{"formula": "a-InGaO (In:Ga = 1:5)", "case": "Ga atom (neighbours O at 1.90, 1.91, 1.92, 1.93 and 1.96 Å; nearest metal Ga at 2.89 Å), defect-free, quenched sample 8", "xc": "r2SCAN", "remark": "not checked against measurements; a learned potential made the glass", "Ga 1s binding energy shift in the initial-state approximation, relative to the Ga mean in the pristine film [eV]": -0.24}
{"formula": "amorphous In-Ga-Zn oxide (In:Ga:Zn = 2:3:1)", "case": "Ga atom (bonded to 4 O; 3.85 Å from the defect) at an O vacancy holding two H (charge 0; as two H on metals; the missing O was bonded to 1 In, 2 Ga and 1 Zn; nearest metals Ga at 2.0 Å, Ga at 2.2 Å, In at 2.3 Å, Zn at 2.8 Å and Ga at 3.4 Å)", "xc": "r2SCAN", "remark": "not checked against measurements; a learned potential made the glass; with the core hole its sign may differ", "Ga 1s binding energy shift in the initial-state approximation, relative to the Ga mean in the pristine film [eV]": 0.34, "Ga 1s binding energy shift in the initial-state approximation, relative to the same atom without the defect [eV]": -0.21}
{"formula": "non-crystalline In–Ga–Zn oxide with [In]:[Ga]:[Zn] = 1:4:1", "case": "Ga atom (bonded to 4 O; 3.57 Å from the defect) at an O vacancy (charge 0; the missing O was bonded to 1 In, 1 Ga and 1 Zn; nearest metals Ga at 1.5 Å, In at 1.8 Å, Zn at 2.5 Å, Ga at 3.3 Å and Ga at 3.5 Å)", "xc": "r2SCAN", "remark": "not checked against measurements; a learned potential made the glass; with the core hole its sign may differ", "Ga 1s binding energy shift in the initial-state approximation, relative to the Ga mean in the pristine film [eV]": -0.19, "Ga 1s binding energy shift in the initial-state approximation, relative to the same atom without the defect [eV]": -0.04}
{"formula": "amorphous Ga-Zn oxide (Ga:Zn = 1:1)", "case": "Ga atom (bonded to 4 O; 3.27 Å from the defect) at interstitial H (charge -1; as a hydroxyl; nearest metals Zn at 2.5 Å, Zn at 2.6 Å, Zn at 3.0 Å, Ga at 3.0 Å and Zn at 3.2 Å)", "xc": "r2SCAN", "remark": "not checked against measurements; a learned potential made the glass; metals trap two of the electrons; without the cell's charged background, about 0.2 eV higher per unit of positive charge; with the core hole its sign may differ", "Ga 1s binding energy shift in the initial-state approximation, relative to the Ga mean in the pristine film [eV]": 0.46, "Ga 1s binding energy shift in the initial-state approximation, relative to the same atom without the defect [eV]": -0.06}
{"formula": "a-GaZnO (Ga:Zn = 2:1)", "case": "Ga atom (bonded to 4 O; 3.76 Å from the defect) at an O vacancy holding two H (charge 0; as two H on metals; the missing O was bonded to 2 Ga and 2 Zn; nearest metals Ga at 2.2 Å, Ga at 2.4 Å, Zn at 2.5 Å, Zn at 2.6 Å and Ga at 3.6 Å)", "xc": "r2SCAN", "remark": "not checked against measurements; a learned potential made the glass; with the core hole its sign may differ", "Ga 1s binding energy shift in the initial-state approximation, relative to the Ga mean in the pristine film [eV]": -0.07, "Ga 1s binding energy shift in the initial-state approximation, relative to the same atom without the defect [eV]": 0.07}
{"formula": "Ga2O3 (amorphous)", "case": "Ga atom (with a share of the trapped electrons; neighbours O at 2.11, 2.17 and 2.18 Å; nearest metal Ga at 3.08 Å; 3.15 Å from the defect) at interstitial H (charge -1; as a hydroxyl; nearest metals Ga at 2.5 Å, Ga at 2.6 Å, Ga at 2.9 Å, Ga at 3.2 Å and Ga at 3.2 Å)", "xc": "r2SCAN", "remark": "not checked against measurements; a learned potential made the glass; it may ionize in a larger cell; metals trap two of the electrons; without the cell's charged background, about 0.2 eV higher per unit of positive charge; with the core hole its sign may differ", "Ga 1s binding energy shift in the initial-state approximation, relative to the Ga mean in the pristine film [eV]": -0.91, "Ga 1s binding energy shift in the initial-state approximation, relative to the same atom without the defect [eV]": -1.24}
{"formula": "a-InGaO (In:Ga = 2:1)", "case": "Ga atom (bonded to 5 O; 3.93 Å from the defect) at an O vacancy (charge 0; the missing O was bonded to 4 In; nearest metals In at 1.8 Å, In at 2.1 Å, In at 2.3 Å, In at 2.7 Å and Ga at 3.7 Å)", "xc": "r2SCAN", "remark": "not checked against measurements; a learned potential made the glass; with the core hole its sign may differ", "Ga 1s binding energy shift in the initial-state approximation, relative to the Ga mean in the pristine film [eV]": 0.19, "Ga 1s binding energy shift in the initial-state approximation, relative to the same atom without the defect [eV]": 0.09}
{"formula": "non-crystalline In–Ga–Zn oxide with [In]:[Ga]:[Zn] = 1:2:1", "case": "Ga atom (bonded to 5 O; 2.44 Å from the defect) at an O vacancy (charge +2; the missing O was bonded to 1 In and 2 Ga; nearest metals In at 2.4 Å, Ga at 2.4 Å, Zn at 2.7 Å, Zn at 2.8 Å and Zn at 3.0 Å)", "xc": "r2SCAN", "remark": "not checked against measurements; a learned potential made the glass; without the cell's charged background, about 0.2 eV higher per unit of positive charge; with the core hole its sign may differ", "Ga 1s binding energy shift in the initial-state approximation, relative to the Ga mean in the pristine film [eV]": 0.40, "Ga 1s binding energy shift in the initial-state approximation, relative to the same atom without the defect [eV]": 0.30}